Calculated properties

formula, space group, functional, result
strontium calcium zinc nitride (SrCa3Zn2N4), "Amm2, no. 38", MACE-MPA-0 (machine-learned potential), Voigt–Reuss–Hill shear modulus 40.75 GPa; Young's modulus (Voigt–Reuss–Hill average) 104.2 GPa; highest Γ-point phonon frequency of the simulation cell 674.7 cm-1; ΔH_mix relative to Ca2ZnN2 (I4/mmm) and Sr2ZnN2 (I4/mmm) 25.31 meV/atom; Poisson's ratio (Voigt–Reuss–Hill average) 0.279; longitudinal sound velocity vl (polycrystalline) 5.887 km s⁻¹
C2HfSi, "P3m1, no. 156", PET-MAD-S 1.6+D3(BJ) (machine-learned potential), Voigt–Reuss–Hill shear modulus 70.49 GPa; Young's modulus (Voigt–Reuss–Hill average) 186.4 GPa; elastic stiffness constant C11 314.6 GPa; elastic stiffness constant C12 92.20 GPa; elastic stiffness constant C13 92.43 GPa; elastic stiffness constant C33 394.3 GPa
Fe2PtNi9, Cmmm, EAM (force field), Voigt–Reuss–Hill shear modulus 72.40 GPa; Young's modulus (Voigt–Reuss–Hill average) 191.4 GPa; Poisson's ratio (Voigt–Reuss–Hill average) 0.322
hafnium titanium nitride (HfTiN), "Cmmm, no. 65", PET-OMat-S (machine-learned potential), Voigt–Reuss–Hill shear modulus 110.3 GPa; Young's modulus (Voigt–Reuss–Hill average) 277.9 GPa
C2SiV, "P3m1, no. 156", MACE-MPA-0 (machine-learned potential), Voigt–Reuss–Hill shear modulus 62.07 GPa; Young's modulus (Voigt–Reuss–Hill average) 167.1 GPa; elastic stiffness constant C11 291.4 GPa; elastic stiffness constant C12 121.7 GPa; elastic stiffness constant C13 127.3 GPa; elastic stiffness constant C33 292.8 GPa
GeNiPdSi, "Pmm2, no. 25", SevenNet-0 (machine-learned potential), Voigt–Reuss–Hill shear modulus 18.71 GPa; Young's modulus (Voigt–Reuss–Hill average) 53.88 GPa; elastic stiffness constant C11 150.5 GPa; elastic stiffness constant C12 144.8 GPa; elastic stiffness constant C13 121.6 GPa; elastic stiffness constant C33 311.7 GPa
BaPbZr2O6, Pmm2, revPBE, Voigt–Reuss–Hill shear modulus 63.41 GPa; Young's modulus (Voigt–Reuss–Hill average) 161.8 GPa; Poisson's ratio (Voigt–Reuss–Hill average) 0.276
As3Nb4P, "C2, no. 5", SevenNet-l3i5 (machine-learned potential), Voigt–Reuss–Hill shear modulus 80.14 GPa; Young's modulus (Voigt–Reuss–Hill average) 208.9 GPa; highest Γ-point phonon frequency of the simulation cell 335.6 cm-1; ΔH_mix relative to NbP (I41md) and NbAs (I41md) -4.065 meV/atom